Calculated properties

SnPtS3Se [Pm], two-dimensional crystal, 2-layer; PBE+D3(BJ); mean distance to the nearest neighbour: 2.446 Å; height between the outermost atoms: 8.223 Å; mean spacing of the layers: 5.406 Å
SnCuO2 [P4mm], two-dimensional crystal, 2-layer; PBE+D3(BJ); mean distance to the nearest neighbour: 2.025 Å; height between the outermost atoms: 5.924 Å; mean spacing of the layers: 4.374 Å
Zn2AsI [P3m1], (11-20)-oriented surface, 4.2 Å thin film; PBEsol; mean distance to the nearest neighbour: 2.415 Å; distance between the film's outermost nuclei: 2.960 Å; shortest distance between two atoms: 2.338 Å
HfTiO4 [P21/c], (001) surface, 10.4 Å film; PBE; mean distance to the nearest neighbour: 1.906 Å; distance between the film's outermost nuclei: 9.358 Å; shortest distance between two atoms: 1.816 Å
Ta2Si (ditantalum silicide) [I4/mcm], (101)-oriented surface, 5.8 Å thin film; LDA; mean distance to the nearest neighbour: 2.538 Å; distance between the film's outermost nuclei: 4.162 Å; shortest distance between two atoms: 2.480 Å
CdZnNCl [R3m], (11-20)-oriented surface, 5.2 Å thin film; PBEsol; mean distance to the nearest neighbour: 2.059 Å; distance between the film's outermost nuclei: 4.300 Å; shortest distance between two atoms: 1.828 Å
Ta6C5Si [C2/m], (100)-oriented surface, 14.6 Å thin film; PBE; mean distance to the nearest neighbour: 2.189 Å; distance between the film's outermost nuclei: 12.76 Å; shortest distance between two atoms: 2.084 Å
Pd (palladium), (111) slab, around 11 angstroms thick, outermost palladium swapped out for cobalt; PBEsol; mean distance to the nearest neighbour: 2.567 Å; height between the outermost atoms: 8.475 Å; distance from a replaced site to the nearest atom of the rest of the film: 2.523 Å
NiSi (nickel monosilicide) [Pmmn], (100)-oriented surface, 4.4 Å thin film; r2SCAN; mean distance to the nearest neighbour: 2.292 Å; distance between the film's outermost nuclei: 2.829 Å; shortest distance between two atoms: 2.268 Å
ordered W0.5Mo0.5Ge0.5Si1.5 [P4mm], (110)-oriented surface, 4.6 Å thin film; PBEsol; mean distance to the nearest neighbour: 2.528 Å; distance between the film's outermost nuclei: 2.516 Å; shortest distance between two atoms: 2.489 Å
tetragonal tin monoxide, two-dimensional crystal, 1L; PBE+D3(BJ); mean distance to the nearest neighbour: 2.246 Å; height between the outermost atoms: 2.364 Å; lattice constant a: 3.820 Å
ilmenite-type magnesium metagermanate, (11-20)-oriented surface, 4.9 Å thin film; LDA; mean distance to the nearest neighbour: 1.856 Å; distance between the film's outermost nuclei: 4.214 Å; shortest distance between two atoms: 1.792 Å